DFT results

Within optB86b-vdW on r2SCAN geometries, Ir migration by the interstitial mechanism in Zr (P63/mmc) (remark: not checked against measurements; a lower path may be missing) is found to have a dissolution energy of Ir at the rate-limiting saddle point (reference: bulk iridium) of 0.55 eV.
Within rev-vdW-DF2, N₂* → 2 N* on Si/Ti-terminated Ti₅Si₃(0001) (remark: not checked against measurements; the program warned about an electronic state; an adsorbed atom has sunk below the surface) is found to have a reaction energy with each species adsorbed separately of -6.20 eV.
N diffusion along the coincidence interface between Mo (110) and Ru (0001) (15:16 coincidence cell, rotation angle 24.7°, Ru strained by 3% and 0.9%) was studied in GGA-PBEsol (remark: the same calculation in r2SCAN missed its lab check; an idealized interface), where its Q ∥ [-111] (incl. any defect formation) equals 1.30 eV, its Q ∥ [1-12] (incl. any defect formation) equals 1.30 eV, its activation energy in the easiest direction minus the bulk value equals 0.51 eV and its minimum Qgb plus segregation energy, relative to lattice diffusion equals -0.32 eV.
Within ωB97X-D3(BJ), the reactant-side complex (gas-phase protolysis, ScCl₃ + PH₃ → Sc(PH₂)Cl₂ + HCl) (in the singlet electronic state) is found to have a d(H–Cl) for the bond formed by the reaction of 4.03 Å and a Mayer bond order of the H–Cl bond formed in the reaction of 0.00.
interstitial carbon just below the molybdenum (100) surface (C: 1.3 at./nm², strongest-binding site 2.15–4.3 Å deep) was studied in BEEF-vdW on rescaled rev-vdW-DF2 geometries (remark: the same calculation in rev-vdW-DF2 missed its lab check on pure metals), where its E_abs(C) relative to gas-phase CH₄ minus 2 H₂ (negative = energetically favorable) equals 2.21 eV and its ΔE vs. C(ads) equals 2.31 eV.
Within HISS, a Si dangling bond (backed by three C) near the interface of SiO2 on the polar faces of 4H-SiC (model 3) (0.6 Å into the 4H-SiC from interface 1, the Si face, (0001), of 4H-SiC against SiO2, total charge 0, reaction: Si• + H2O → Si-OH + H) (remark: one path at one site in one model; the released atom ends up bonded, not free; not checked against measurements) is found to have an EIS relative to neutral DB + H₂O(g) of -0.08 eV and an EFS − E(DB⁰) − E(H₂O, gas) of -2.68 eV.
Within LAK on r2SCAN geometries, a Zn atom (bonded to 4 O; 2.77 Å from the defect) at interstitial H (charge -1; as H on metal; nearest metals Zn at 1.7 Å, Zn at 1.7 Å, Zn at 2.2 Å, Zn at 2.8 Å and Zn at 3.4 Å) in amorphous Ga-Zn oxide (Ga:Zn = 1:5) (remark: such values missed their lab check; a learned potential made the glass; usually not the lowest form at this charge) is found to have a ⁶⁷Zn quadrupole coupling constant (C_Q) of 14.1 MHz.
Within harmonic transition-state theory on r2SCAN+rVV10//rev-vdW-DF2, the step Ru(acac)2(CO)₂* → Ru(CH₃C(O)CHC(CH₂)O)(acac)(CO)₂* + H* on an Ru(10-15) slab carrying 5.9 preadsorbed CO per nm² (1.69 nm² cell, acac: acetylacetonate) (remark: the same calculation in rev-vdW-DF2 missed its lab check on clean surfaces' barriers; any barrier to entering the layer is left out; may be too fast, as any rise to the separated fragments isn't counted) is found to have a log10 of the probability of reaction per impinging gas molecule at 300 °C, provided the layer does not block it of 0.0.
Within r2SCAN molecular dynamics, the recoil ejection of O from the surface of reconstructed F-terminated amorphous Al₂O₃ (10.96 eV O recoil perpendicular to and away from the surface, site 2.28 Å below the outermost atom, 2 O–Al surface bonds, cell area 1.11 nm², 0 K, one run) (remark: a learned potential made the glass) is found to have an E⊥(O) at t = 4.78 fs of 9.54 eV, an E⊥(O) at t = 10.21 fs of 6.32 eV, an E⊥(O) at t = 15.92 fs of 3.57 eV, an E⊥(O) at t = 25.48 fs of 1.78 eV, an E⊥(O) at t = 38.09 fs of 0.93 eV and an E⊥(O) at t = 57.62 fs of 0.39 eV.
Within PBEsol on HSE06 geometries, Ru on Si's site in 4H-SiC (P63mc) (4H polytype, charge +1, spin 1/2, on the hexagonal site of Si, about C1 symmetry, nucleus: C with 3 Si at 1.90 to 1.91 Å and 1 Ru at 1.95 Å, 1.95 Å from the atom with the most spin, mean of 3 alike) (remark: sensitive to the k-mesh) is found to have a ¹³C isotropic hyperfine parameter a_iso of -6.08 MHz, a ¹³C anisotropic hyperfine parameter b (A∥ = a + 2b) of 3.86 MHz and a net unpaired spin inside the atomic Voronoi polyhedron of 0.034 electrons.
An O atom (bonded to 2 In and 3 Zn at 1.95 to 2.64 Å) in amorphous InZnO_x (In/Zn = 2/1) (defect-free, melt-quenched sample 4) was studied in r2SCAN with semicore states (remark: such values missed their lab check; a learned potential made the glass), where its NQCC C_Q for ¹⁷O equals 1.82 MHz.
Within B2GP-PLYP-D3(BJ)//ωB97X-D3(BJ), the gas-phase ion-pair formation e⁻ + RhCp(NCMe) → Rh(NCMe)⁺ (rearranged) + Cp⁻ + e⁻ (NCMe: acetonitrile) (remark: not checked against measurements) is found to have a reaction threshold energy from thermochemistry at 0 K of 8.28 eV.